First-principles data

Task: estimate the r²SCAN result for Fe8Co2SnGe [I4/mmm].
Answer: net moment 2.1 μB/atom